[transition-state theory on rev-vdW-DF2//r²SCAN+rVV10] Si(110) with a monolayer of H (one on each outermost Si atom), etch step (*Si)(*SiH)SiCl2 + Cl2(g) → (*SiH)SiCl3 + *SiCl (Cl2 breaking the Si-Si back bond; once the site has reacted with 1 HCl), 1.25 nm² supercell (remark: r2SCAN+rVV10 missed its lab check on barriers; a lower path may exist): log10 reaction rate (s⁻¹ per free site, from gas, 1 Torr, 25 °C) = -13.8, log10 reaction rate (s⁻¹ per free site, from gas, 1 Torr, 250 °C) = -6.8, log10 reaction rate (s⁻¹ per free site, from gas, 1 Torr, 600 °C) = -2.9, log₁₀[k(25 °C)/s⁻¹] for reaction from the adsorbed complex = -7.9, log₁₀[k(250 °C)/s⁻¹] for reaction from the adsorbed complex = 0.6, log₁₀[k(600 °C)/s⁻¹] for reaction from the adsorbed complex = 5.1